Q: What does r²SCAN give for an O atom (bonded to 1 In, 1 Ga and 1 Zn at 1.81 to 2.08 Å) in amorphous InGaZnO_x (In/Ga/Zn molar ratio 4/1/1) (defect-free, melt-quenched sample 2) (remark: such values missed their lab check; a learned potential made the glass)?
A: The ¹⁷O NMR quadrupolar coupling parameter C_Q is 5.05 MHz and the asymmetry parameter η of the electric field gradient tensor is 0.43.

Q: What does r²SCAN give for an O atom (bonded to 1 In, 1 Ga and 1 Zn; 3.37 Å from the defect) at interstitial H (charge +1; as a hydroxyl; nearest metals In at 2.3 Å, Ga at 2.4 Å, In at 2.5 Å, Ga at 2.6 Å and Ga at 2.9 Å) in amorphous InGaZnO4 (a-InGaZnO4) (remark: such values missed their lab check; a learned potential made the glass)?
A: The ¹⁷O NMR quadrupolar coupling parameter C_Q is -3.07 MHz and the asymmetry parameter η of the electric field gradient tensor is 0.53.